When ordered Cd0.625Hg0.375Te in Pm (ordering with Pm symmetry, 54% of pairs unlike) is calculated with r²SCAN, the relative energy taking the Pm atomic ordering with 33% unlike-species pairs as zero is 1.062 meV per atom.
When Sc5Al3N8 in P2/m is calculated with TPSS (remark: doubtful: it includes the strain energy of another functional's geometry), the relative energy taking the Pm atomic ordering with 33% unlike-species pairs as zero is 6.444 meV per atom.
We ran r²SCAN on ordered GeS0.25Se0.25Te0.5 in P1 (remark: doubtful: it includes the strain energy of another functional's geometry) and found that its relative energy taking the Pm atomic ordering with 33% unlike-species pairs as zero is 1.039 meV per atom.
When ordered Ga0.25Al0.75N in Pm (ordering with Pm symmetry, 38% of pairs unlike) is calculated with PET-MAD-S 1.6 (machine-learned potential), the relative energy taking the Pm atomic ordering with 33% unlike-species pairs as zero is -0.593 meV per atom.